When tin diffusion along the Σ5 (310)[001] symmetric tilt grain boundary in fcc rhodium is calculated with GGA-PBEsol (remark: the same calculation in r2SCAN missed its lab check), the Q ∥ [001] (incl. any defect formation) is 2.40 eV.
When the reaction O-Co(C5H5)* + HCOOH → O-Co(O2CH)* + CpH (co-reactant's ligand exchange; following O-H* + CoCp2 → O-Co(C5H5)* + CpH; the grafted Co is bonded to one O and one OH of the surface) on α-cristobalite SiO2(101) with 4.9 single silanols per nm² (1.63 nm² cell) is calculated with rev-vdW-DF2//r²SCAN+rVV10 (remark: r2SCAN+rVV10 missed its lab check on barriers; a lower path may exist; a spin crossing wasn't calculated; its electronic state is in doubt; the reference surface isn't in its lowest form), the barrier height referenced to the adsorbed state is 1.19 eV, the apparent barrier referenced to separated reactants is 0.16 eV and the Ea,overall incl. desorption (largest energy increase from any state to a later one) is 1.58 eV.
When the reaction Al(CH3CH(CH2)CH3)(dmap)* → Al(dmap)* + CH3CH(CH2)CH3* on Al/Cu-terminated θ-CuAl2(101) (dmap: 1-dimethylamino-2-propoxide) is calculated with optB88-vdW//rev-vdW-DF2 (remark: this method puts whole depositions too far uphill), the reaction energy relative to isolated adsorbed species, without coadsorbate interactions is 0.24 eV.
We ran HSE06 on Al replacing Ge complexed with N replacing O in hexagonal germanium(IV) oxide (charge +1, spin 1/2, about C1 symmetry, nucleus: Al with 3 O at 1.68 to 1.89 Å and 1 N at 1.94 Å, part of the defect, 1.94 Å from the atom with the most spin) (remark: the isotropic part lacks core polarization) and found that its principal ²⁷Al hyperfine coupling of smallest magnitude is -16.3 MHz, its intermediate-magnitude principal value of the ²⁷Al hyperfine tensor is -20.7 MHz and its principal ²⁷Al hyperfine coupling of largest magnitude is -22.0 MHz.